{"compound": "Si(110), with one H on each top Si atom", "system": "etch step (*Si)(*SiH)2Si• + CH3Cl(g) → (*Si)(*SiH)2SiCl + CH3(g) (the dangling bond taking Cl from CH3Cl), 1.25 nm² cell", "method": "HSE06-D3(BJ)//r²SCAN+rVV10", "remark": "its k-points omit Γ, so the gap may be too wide", "lowest unoccupied orbital energy ε_LUMO of the slab relative to E_vac (post-step, any volatile product removed) [eV]": -3.20}
{"compound": "(10-10) face of α-quartz SiO2 carrying 7.6 vicinal silanol groups per nm²", "system": "etch step (*O)2Si(OH)2 + H2O(g) + H2O(g) → (*O)Si(OH)3 + *OH + H2O(g) (H2O breaking the Si-O back bond, with a second H2O as the proton's relay; once the site has reacted with 1 H2O), cell area 1.31 nm²", "method": "HSE06-D3(BJ)//r²SCAN+rVV10", "lowest unoccupied orbital energy ε_LUMO of the slab relative to E_vac (post-step, any volatile product removed) [eV]": -1.43}
{"compound": "Ge(111), with one H on each top Ge atom", "system": "etch step (*Ge)GeH(OH)2 + H2O(g) → *GeH + GeH(OH)3(g) (H2O breaking the last Ge-Ge back bond), 1.25 nm² cell", "method": "HSE06-D3(BJ)//r²SCAN+rVV10", "remark": "its k-points omit Γ, so the gap may be too wide", "lowest unoccupied orbital energy ε_LUMO of the slab relative to E_vac (post-step, any volatile product removed) [eV]": -3.05}